First-principles data

the aqueous cleavage of the Ta-O bond of TaO(OH)2-OTaO(OH)2 (a cluster model of Ta2O5) by acid hydrolysis with H3O⁺, 3 further explicit waters, etchant at 1 mol/L, hydrolysis; r2SCAN-D4/SMD//B3LYP-D4 (remark: this method missed its lab check; the metal has fewer neighbors than in many solids, so may react far more easily than its film; the metal may hold too few waters; ωB97M-V's barriers on metals are below measured ones; forms with a further bridge, which can be much lower, were left out); Gibbs energy barrier at 25 °C (largest rise from the reactants or any minimum reached first) 75.4 kJ/mol; log10 of the Eyring rate per bond in s⁻¹ (25 °C, 1 mol/L of etchant) -0.4
SiF3-OGe(OH)3 + HF2⁻ reaction (aqueous, Si-O cleavage, SiGe oxide cluster model), +3 explicit H2O, 1 M etchant, associative route, 2nd alternative to the lowest route found; LC-ωPBE-D3(BJ)/SMD//B3LYP-D4 (remark: this method missed its lab check; rough, as a constrained structure stands in for a saddle); Gibbs energy barrier at 25 °C (largest rise from the reactants or any minimum reached first) 31.0 kJ/mol
Si(SiH3)3-F + H2O (aqueous Si-F cleavage assisted by NH3, cluster model of halogen-etched Si), associative pathway, 3 additional explicit waters, etchant concentration 1 mol/L; ωB97M-V/SMD//B3LYP-D4 (remark: this method missed its lab check); Gibbs energy barrier at 25 °C (largest rise from the reactants or any minimum reached first) 33.2 kJ/mol; log10 of the Eyring rate per bond in s⁻¹ (25 °C, 1 mol/L of etchant) 7.0; log10 of the second-order Eyring rate constant per bond in L mol⁻¹ s⁻¹ (25 °C, dilute limit) 7.0
aqueous cleavage of the Si-O bond of Si(OH)2-O in the ring Si(OH)2O(SiH2O)4 (a cluster model of SiO2) by HF, 3 extra explicit H2O, [etchant] = 1 M, associative alternative to the lowest pathway found; ωB97M-V/SMD//B3LYP-D4 (remark: this method missed its lab check); Gibbs energy barrier at 25 °C (largest rise from the reactants or any minimum reached first) 45.9 kJ/mol
the aqueous cleavage of the Hf-O bond of Hf(OH)3-OHf(OH)3 (a cluster model of HfO2) by oxalic acid, 3 further explicit waters, etchant at 1 mol/L, a path on which the metal first binds the new group; LC-ωPBE-D3(BJ)/SMD//B3LYP-D4 (remark: this method missed its lab check; rough, as its top isn't a saddle; the metal has fewer neighbors than in many solids, so may react far more easily than its film; the metal may hold too few waters; ωB97M-V's barriers on metals are below measured ones; forms with a further bridge, which can be much lower, were left out); Gibbs energy barrier at 25 °C (largest rise from the reactants or any minimum reached first) 67.8 kJ/mol; log10 of the Eyring rate per bond in s⁻¹ (25 °C, 1 mol/L of etchant) 0.9
the aqueous cleavage of the Si-N bond of Si(NH2)3-N(CH3)2 (a cluster model of SiCN) by water (helped by H3PO4), 3 further explicit waters, etchant at 1 mol/L, associative path; LC-ωPBE-D3(BJ)/SMD//B3LYP-D4 (remark: this method missed its lab check; probably overstates the barrier, as another protonated group would leave first; ωB97M-V's Si-N barriers are far below those from measured etch rates); Gibbs energy barrier at 25 °C (largest rise from the reactants or any minimum reached first, even off the path) 85.3 kJ/mol; log10 of the Eyring rate per bond in s⁻¹ (25 °C, 1 mol/L of etchant) -2.2
OH⁻ attack on SiH(OH)2–OSiH3 (molecular model of HSQ) in water with cleavage of the Si–O bond, associative pathway, 3 additional explicit waters, etchant concentration 1 mol/L; ωB97M-V/C-PCM//B3LYP-D4 (remark: this method missed its lab check); Gibbs energy barrier at 25 °C (largest rise from the reactants or any minimum reached first) 43.2 kJ/mol; log10 of the Eyring rate per bond in s⁻¹ (25 °C, 1 mol/L of etchant) 5.2
aqueous cleavage of the Ge-O bond of GeH(GeH3)2-OH (a cluster model of germanium) by H2O2 (keeping its O-O bond), associative pathway, 3 additional explicit waters, etchant concentration 1 mol/L; ωB97M-V/C-PCM//B3LYP-D4 (remark: this method missed its lab check); Gibbs energy barrier at 25 °C (largest rise from the reactants or any minimum reached first) 106.7 kJ/mol; log10 of the Eyring rate per bond in s⁻¹ (25 °C, 1 mol/L of etchant) -5.9
the aqueous cleavage of the Si-O bond of Si(OCH2CH3)3-OCH2CH3 by acid hydrolysis with H3O⁺, 3 further explicit waters, etchant at 1 mol/L, an alternative to the lowest path found, associative path; ωB97M-V/C-PCM//B3LYP-D4 (remark: this method missed its lab check; probably too high, as the hydronium must stay beside the bond); Gibbs energy barrier at 25 °C (largest rise from the reactants or any minimum reached first) 81.8 kJ/mol
reaction of the OH⁻ anion with InF2(H2O)–OIn(OH)2(H2O) (model compound for In2O3) that cleaves the In–O linkage in water, hydrolysis reaction, 3 additional explicit waters, etchant concentration 1 mol/L; PBE0-D3(BJ)/SMD//B3LYP-D4 (remark: this method missed its lab check; the metal has fewer neighbors than in many solids, so may react far more easily than its film; the metal may hold too few waters; ωB97M-V's barriers on metals are below measured ones; forms with a further bridge, which can be much lower, were left out); Gibbs energy barrier at 25 °C (largest rise from the reactants or any minimum reached first) 35.9 kJ/mol; log10 of the Eyring rate per bond in s⁻¹ (25 °C, 1 mol/L of etchant) 6.5
aqueous cleavage of the B-N bond of B(OH)2-NHB(NH2)2 (a cluster model of boron nitride) by water (helped by H3PO4), 3 extra explicit H2O, [etchant] = 1 M, associative alternative to the lowest pathway found; LC-ωPBE-D3(BJ)/SMD//B3LYP-D4 (remark: this method missed its lab check); Gibbs energy barrier at 25 °C (largest rise from the reactants or any minimum reached first) 45.3 kJ/mol
SiON wet-etch step in which HF2⁻ cleaves the Si-O bond of the model cluster Si(OSiH3)2(NH2)-OSiH3 in water, associative pathway, 3 additional explicit waters, etchant concentration 1 mol/L; ωB97M-V/C-PCM//B3LYP-D4 (remark: this method missed its lab check; probably overstates the barrier, as another protonated group would leave first); Gibbs energy barrier at 25 °C (largest rise from the reactants or any minimum reached first) 73.9 kJ/mol; log10 of the Eyring rate per bond in s⁻¹ (25 °C, 1 mol/L of etchant) -0.2
the aqueous cleavage of the B-O bond of [B(OH)3-OSiH3]⁻ (a cluster model of borosilicate glass) by HF with H3O⁺, 3 further explicit waters, etchant at 1 mol/L, its parts already together, dissociative path; LC-ωPBE-D3(BJ)/SMD//B3LYP-D4 (remark: this method missed its lab check); Gibbs energy barrier at 25 °C (largest rise from the reactants or any minimum reached first) 34.9 kJ/mol; log10 of the Eyring rate per bond in s⁻¹ (25 °C, 1 mol/L of preassociated etchant) 6.7
Ge–H bond cleavage by F⁻ in the germanium cluster model GeH2(GeH3)–H in aqueous solution, with 3 extra water molecules treated explicitly, 1 mol L⁻¹ etchant, direct pathway involving no adduct; PBE0-D3(BJ)/SMD//B3LYP-D4 (remark: this method missed its lab check; ωB97M-V's barriers for Ge and SiGe are far above those from measured etch rates); Gibbs energy barrier at 25 °C (largest rise from the reactants or any minimum reached first) 166.9 kJ/mol; log10 of the Eyring rate per bond in s⁻¹ (25 °C, 1 mol/L of etchant) -16.4
aqueous cleavage of the Si-O bond of Si(OH)2(O⁻)-OSiH3 (a cluster model of SiO2 in an alkali) by water, +3 explicit H2O, pure H2O, associative; r2SCAN-D4/SMD//B3LYP-D4 (remark: this method missed its lab check); Gibbs energy barrier at 25 °C (largest rise from the reactants or any minimum reached first) 52.4 kJ/mol; log10 of the Eyring rate per bond in s⁻¹ (25 °C, in pure water) 3.6
Ge(GeH3)2(OH)-SiH3 + H2O2 reaction in water (Ge–Si bond oxidation, cluster model of SiGe), 3 more waters included explicitly, 1 mol dm⁻³ etchant, oxidation proceeds stepwise; ωB97M-V/SMD//B3LYP-D4 (remark: this method missed its lab check; ωB97M-V's barriers for Ge and SiGe are far above those from measured etch rates); Gibbs energy barrier at 25 °C (largest rise from the reactants or any minimum reached first) 95.6 kJ/mol; log10 of the Eyring rate per bond in s⁻¹ (25 °C, 1 mol/L of etchant) -4.0; log10 of the second-order Eyring rate constant per bond in L mol⁻¹ s⁻¹ (25 °C, dilute limit) -4.0